Within WC, cubic TiCoPtAl [F-43m, No. 216] (+2.4% uniaxial strain parallel to [001]) is found to have a calculated band gap of 0.00 eV. orthorhombic Al3Si5N9O [Pbcm, No. 57] was studied in DFT-HSE06, where its calculated band gap equals 2.56 eV.